Relaxed structures from a DFT study of interstitial Ag in Al7BN8 (Cm)

They can include metastable forms and reference structures, such as a clean host or a free molecule. Learned potentials proposed many of the starting structures, and made any amorphous part.

A periodic cell (AgAl42B6N48, atomic moments summing to 0.6 μB), relaxed in r2SCAN with forces of up to 0.26 eV/Å left:
97
Lattice="9.7657 0 0.0055 4.8829 -9.1373 0.0027 -0.0177 0 -10.5579" pbc="T T T"
N 3.137 -0.01 -10.553
Al 9.881 -3.03 -10.543
Al 4.995 -0.026 -10.536
Al 12.249 -7.721 -9.811
Al 2.486 -4.472 -9.835
N 5.566 -7.642 -9.723
Al 7.416 -7.637 -9.688
N 5.579 -4.556 -9.737
Al 7.421 -4.563 -9.7
N 10.373 -7.601 -9.616
N 10.376 -4.588 -9.621
N 5.48 -1.564 -9.625
Al 7.368 -1.582 -9.644
Al 2.49 -1.483 -9.635
N 10.368 -1.495 -9.628
N 13.025 -8.135 -8.181
N 3.306 -4.003 -8.246
Al 5.063 -7.73 -7.95
Al 5.087 -4.453 -7.963
Ag 12.757 -6.07 -7.915
Al 4.918 -1.52 -7.852
Al 9.818 -1.536 -7.855
N 7.9 -7.699 -7.819
Al 9.807 -7.647 -7.827
N 7.886 -4.492 -7.823
Al 9.787 -4.54 -7.84
N 7.914 -1.781 -7.789
N 3.018 -1.288 -7.771
N 5.448 -6.092 -7.044
Al 7.324 -6.098 -6.99
Al 2.483 -2.968 -7.001
N 5.75 -3.014 -6.996
B 7.34 -3.041 -7
N 10.406 -3.047 -6.992
Al 7.371 -0.146 -7.019
N 0.859 -0.032 -7
B 2.455 -0.022 -6.998
N 5.537 -0.007 -6.988
N 10.405 -6.089 -6.819
B 11.706 -5.686 -6.222
N 7.853 -9.117 -5.389
N 7.856 -3.071 -5.393
Al 4.828 -6.089 -5.289
Al 9.741 -3.052 -5.275
N 3.121 -3.021 -5.265
Al 4.99 -3.04 -5.273
Al 0.093 -0.005 -5.281
Al 4.857 -0.008 -5.276
N 7.982 -0.014 -5.283
N 7.872 -6.097 -5.228
N 12.637 -6.111 -5.155
Al 9.685 -6.118 -5.086
N 5.428 -7.593 -4.376
Al 7.302 -7.607 -4.353
N 5.439 -4.592 -4.373
Al 7.31 -4.584 -4.355
Al 2.472 -1.526 -4.395
N 5.485 -1.502 -4.369
Al 7.359 -1.519 -4.391
N 10.359 -1.547 -4.374
N 10.317 -7.663 -4.313
Al 12.193 -7.732 -4.299
N 10.316 -4.545 -4.318
Al 2.443 -4.446 -4.3
Al 4.931 -7.64 -2.588
Al 4.938 -4.553 -2.585
N 3.022 -1.627 -2.574
Al 4.938 -1.537 -2.596
Al 9.82 -1.517 -2.598
N 7.907 -1.426 -2.57
N 12.785 -7.782 -2.512
Al 9.806 -7.628 -2.538
N 7.895 -7.49 -2.526
N 7.896 -4.706 -2.528
Al 9.807 -4.57 -2.539
N 3.026 -4.419 -2.516
N 5.701 -6.098 -1.778
B 2.464 -2.988 -1.753
B 7.341 -6.102 -1.744
N 10.429 -6.099 -1.721
Al 12.267 -6.1 -1.743
Al 7.375 -3.05 -1.714
N 5.539 -3.041 -1.739
N 10.573 -3.032 -1.745
B 7.346 -0.06 -1.746
N 0.655 -0.013 -1.745
Al 2.49 -0.007 -1.712
N 5.69 -0.022 -1.737
N 2.98 -2.965 -0.263
N 7.92 -6.103 -0.16
N 7.867 -0.089 -0.246
Al 5.052 -6.099 -0.018
Al 9.803 -6.097 0.004
N 12.919 -6.1 -0.014
Al 4.885 -3.05 -0.017
N 8.041 -3.049 0
Al 0.009 -0.011 -0.024

A periodic cell (AgAl42B6N48, charge +1), relaxed in DD-RSH-CAM with forces of up to 0.13 eV/Å left:
97
Lattice="9.7657 0 0.0055 4.8829 -9.1373 0.0027 -0.0177 0 -10.5579" pbc="T T T"
N 8.007 -9.135 -10.525
Al 5.025 -6.092 -10.537
Al 9.763 -6.093 -10.518
N 12.884 -6.092 -10.502
N 8.008 -3.051 -10.526
Al 4.865 -3.038 -10.548
Al 9.864 -3.023 -10.507
Al 4.981 -0.024 -10.51
Al 9.747 -0.008 -10.545
Al 12.24 -7.745 -9.786
Al 2.473 -4.441 -9.789
N 5.554 -7.64 -9.69
Al 7.402 -7.629 -9.663
Al 7.4 -4.556 -9.663
N 5.553 -4.544 -9.689
N 10.368 -7.6 -9.589
N 10.366 -4.585 -9.589
N 5.478 -1.554 -9.596
Al 7.365 -1.586 -9.61
Al 2.482 -1.464 -9.613
N 10.362 -1.491 -9.594
N 13.012 -8.13 -8.132
N 3.246 -4.059 -8.137
Al 5.068 -7.745 -7.92
Ag 12.765 -6.092 -7.941
Al 5.068 -4.44 -7.918
N 7.885 -7.699 -7.779
Al 9.776 -7.675 -7.825
N 7.885 -4.489 -7.779
Al 9.776 -4.511 -7.824
Al 4.928 -1.506 -7.824
Al 9.81 -1.542 -7.823
N 7.907 -1.783 -7.747
N 3.023 -1.267 -7.75
N 5.433 -6.093 -7.02
Al 7.309 -6.094 -6.96
N 5.738 -3.007 -6.96
B 7.333 -3.043 -6.958
Al 2.483 -2.895 -6.982
Al 7.364 -0.156 -6.979
N 0.853 -0.039 -6.963
B 2.448 -0.005 -6.962
N 10.413 -9.131 -6.947
N 10.414 -3.053 -6.948
N 10.424 -6.091 -6.77
B 11.724 -6.092 -6.243
N 7.842 -9.117 -5.364
N 7.842 -3.07 -5.365
Al 4.855 -6.091 -5.262
N 7.862 -6.093 -5.2
N 12.614 -6.093 -5.166
N 3.084 -3.043 -5.242
Al 4.967 -3.04 -5.24
Al 9.728 -3.046 -5.237
Al 0.085 -0.007 -5.242
Al 4.844 -0.004 -5.239
N 7.968 -0.004 -5.24
Al 9.667 -6.093 -5.022
Al 2.463 -1.529 -4.357
Al 7.346 -1.519 -4.355
N 5.417 -7.591 -4.343
Al 7.295 -7.604 -4.319
N 10.313 -7.65 -4.281
N 5.417 -4.591 -4.343
Al 7.294 -4.583 -4.32
N 10.313 -4.536 -4.28
N 5.468 -1.503 -4.34
N 10.35 -1.546 -4.34
Al 12.183 -7.75 -4.225
Al 2.418 -4.436 -4.23
Al 4.929 -1.536 -2.566
Al 9.814 -1.51 -2.564
N 12.784 -7.766 -2.463
Al 4.933 -7.635 -2.548
Al 9.799 -7.62 -2.499
N 7.888 -7.484 -2.494
N 7.887 -4.703 -2.495
Al 9.799 -4.565 -2.499
Al 4.935 -4.55 -2.548
N 3.021 -4.423 -2.468
N 3.011 -1.635 -2.536
N 7.896 -1.417 -2.534
N 5.694 -6.092 -1.738
B 7.328 -6.094 -1.712
N 10.419 -6.092 -1.677
Al 12.255 -6.094 -1.681
B 2.45 -2.98 -1.713
N 5.531 -3.036 -1.708
Al 7.362 -3.046 -1.682
N 10.569 -3.026 -1.703
B 7.334 -0.071 -1.711
N 0.649 -0.01 -1.71
Al 2.481 -0.004 -1.685
N 5.687 -0.018 -1.706
N 2.976 -2.955 -0.219
N 7.858 -0.096 -0.217
N 7.897 -6.093 -0.131

A periodic cell (AgAl42B6N48, charge +2, atomic moments summing to 0.8 μB), relaxed in r2SCAN with forces of up to 0.16 eV/Å left:
97
Lattice="9.7657 0 0.0055 4.8829 -9.1373 0.0027 -0.0177 0 -10.5579" pbc="T T T"
Al 4.979 -6.087 -10.533
Al 9.743 -6.098 -10.533
N 12.865 -6.099 -10.527
Al 4.86 -3.056 -10.536
N 7.982 -3.056 -10.53
Al 9.861 -3.067 -10.529
N 2.978 -0.009 -10.522
N 7.758 -0.008 -10.458
Al 9.75 -0.009 -10.544
Al 4.781 -0.008 -10.316
N 5.43 -7.645 -9.646
Al 7.306 -7.63 -9.621
N 10.332 -7.595 -9.585
Al 2.476 -4.581 -9.649
N 5.484 -4.55 -9.637
Al 7.36 -4.574 -9.646
N 10.366 -4.603 -9.634
N 5.449 -1.558 -9.589
Al 2.424 -1.526 -9.623
N 10.314 -1.509 -9.642
Al 12.2 -7.48 -9.506
Al 7.316 -1.675 -9.51
Al 4.944 -4.588 -7.864
Al 9.828 -4.567 -7.86
N 7.904 -7.757 -7.804
Al 4.951 -7.607 -7.845
Al 9.812 -7.62 -7.797
N 3.03 -4.687 -7.832
N 7.913 -4.469 -7.83
Al 4.929 -1.535 -7.8
Al 9.833 -1.548 -7.843
N 3.022 -1.399 -7.806
N 12.806 -7.486 -7.744
N 7.922 -1.669 -7.748
N 5.549 -6.091 -7.012
Al 7.382 -6.101 -6.987
N 10.586 -6.083 -7.003
B 12.228 -6.024 -7
Al 2.499 -3.055 -6.99
N 5.703 -3.071 -7.006
B 7.345 -3.132 -7.003
N 10.432 -3.063 -7.01
N 0.823 -0.008 -7.039
B 2.46 -0.009 -7.017
N 5.553 -0.008 -6.975
Al 7.388 -0.009 -6.969
N 12.765 -6.002 -5.497
N 7.881 -3.156 -5.502
N 3.03 -0.009 -5.432
Al 4.904 -6.085 -5.298
N 8.046 -6.107 -5.272
Al 9.9 -6.077 -5.251
Al 5.016 -3.08 -5.253
Al 9.787 -3.072 -5.296
N 3.163 -3.05 -5.274
Al 0.187 -0.009 -5.278
Al 4.912 -0.009 -5.26
N 8.034 -0.01 -5.198
Al 12.263 -7.487 -4.525
Al 7.38 -1.671 -4.529
N 5.588 -7.591 -4.436
Al 7.437 -7.61 -4.415
Al 7.399 -4.647 -4.356
Al 2.517 -4.51 -4.358
N 10.47 -1.565 -4.434
Al 2.552 -1.547 -4.419
N 10.401 -7.64 -4.325
N 5.516 -4.609 -4.335
N 10.399 -4.547 -4.333
N 5.518 -1.516 -4.329
N 13.045 -7.124 -2.858
N 8.161 -2.034 -2.865
Al 5.125 -7.465 -2.671
Al 10.006 -1.693 -2.669
Ag 7.97 -0.011 -2.656
Al 9.796 -7.558 -2.573
Al 4.964 -4.551 -2.567
Al 9.846 -4.604 -2.565
Al 4.914 -1.597 -2.576
N 7.906 -7.546 -2.528
N 7.947 -4.824 -2.496
N 3.064 -4.332 -2.499
N 3.021 -1.614 -2.531
N 0.527 -0.012 -1.784
B 7.362 -6.085 -1.688
N 10.444 -6.114 -1.688
N 5.767 -6.047 -1.695
Al 12.275 -5.946 -1.7
Al 7.393 -3.21 -1.704
B 2.477 -3.07 -1.69
N 10.649 -3.107 -1.691
N 5.562 -3.04 -1.69
Al 2.446 -0.01 -1.724
N 5.599 -0.007 -1.545
B 6.85 -0.008 -0.933
N 7.875 -6.121 -0.106
N 2.992 -3.036 -0.108

A periodic cell (AgAl42B6N48, atomic moments summing to 0.6 μB), relaxed in r2SCAN with forces of up to 0.17 eV/Å left:
97
Lattice="9.7657 0 0.0055 4.8829 -9.1373 0.0027 -0.0177 0 -10.5579" pbc="T T T"
Al 4.845 -3.056 -10.553
Al 4.98 -6.085 -10.549
N 12.875 -6.068 -10.537
N 2.982 -0.005 -10.515
Al 4.795 -0.026 -10.372
N 7.754 -0.02 -10.431
N 5.437 -7.636 -9.652
Al 2.468 -4.571 -9.669
Al 7.353 -4.565 -9.666
N 10.355 -4.593 -9.653
N 10.306 -1.502 -9.654
Al 7.306 -7.632 -9.633
N 10.311 -7.592 -9.602
Al 12.204 -7.498 -9.568
N 5.48 -4.548 -9.648
N 5.427 -1.572 -9.598
Al 7.302 -1.638 -9.581
Al 2.414 -1.512 -9.634
Al 4.931 -7.599 -7.866
Al 4.929 -4.584 -7.876
Al 9.812 -4.565 -7.878
Al 9.808 -1.549 -7.865
N 7.891 -7.752 -7.806
Al 9.802 -7.618 -7.822
N 12.786 -7.468 -7.785
N 3.014 -4.673 -7.849
N 7.901 -4.472 -7.847
N 7.897 -1.692 -7.793
Al 4.918 -1.536 -7.821
N 3.007 -1.398 -7.807
N 0.807 -0.008 -7.057
N 5.53 -6.087 -7.015
Al 7.365 -6.096 -6.997
N 10.561 -6.079 -7.021
B 12.22 -6.033 -7.026
Al 2.484 -3.052 -6.993
N 5.678 -3.069 -7.013
B 7.335 -3.105 -7.027
N 10.413 -3.06 -7.017
B 2.447 -0.012 -7.031
N 5.536 -0.006 -6.999
Al 7.375 -0.011 -7.027
N 12.736 -6.01 -5.539
N 7.859 -3.139 -5.522
N 3.022 -0.011 -5.444
Al 4.874 -6.097 -5.293
N 8.027 -6.098 -5.28
Al 9.884 -6.073 -5.262
N 3.14 -3.057 -5.273
Al 4.999 -3.071 -5.255
Al 9.764 -3.058 -5.296
Al 0.156 -0.009 -5.298
Al 4.904 -0.012 -5.276
N 8.02 -0.008 -5.293
Al 12.26 -7.51 -4.552
N 5.589 -7.603 -4.459
Al 7.38 -1.637 -4.532
Al 7.43 -7.613 -4.419
N 10.385 -7.635 -4.35
Al 7.378 -4.63 -4.364
Al 2.503 -4.533 -4.353
N 10.382 -4.541 -4.352
N 10.458 -1.554 -4.441
Al 2.544 -1.544 -4.408
N 5.49 -4.61 -4.349
N 5.506 -1.512 -4.343
N 13.084 -7.045 -2.958
N 8.142 -2.031 -2.891
Al 5.105 -7.499 -2.683
Al 9.949 -1.639 -2.669
Ag 12.763 -9.103 -2.646
Al 9.793 -7.584 -2.568
Al 4.923 -4.565 -2.576
Al 9.829 -4.584 -2.58
Al 4.935 -1.555 -2.556
N 7.895 -7.536 -2.546
N 7.925 -4.822 -2.511
N 3.024 -4.33 -2.489
N 3.027 -1.607 -2.542
N 0.575 -0.003 -1.766
N 5.755 -6.055 -1.715
B 7.343 -6.08 -1.72
N 10.414 -6.094 -1.71
Al 12.257 -6.014 -1.717
Al 7.377 -3.19 -1.74
B 2.461 -3.068 -1.719
N 5.541 -3.053 -1.707
N 10.627 -3.078 -1.715
Al 2.451 -0.006 -1.719
N 10.399 -9.132 -1.549
B 11.722 -8.729 -0.956
N 7.864 -6.116 -0.114
N 2.976 -3.025 -0.11
Al 14.603 -9.132 -0.001
Al 9.748 -6.097 0.006
N 7.989 -3.061 -0.002
Al 9.866 -3.052 0.005
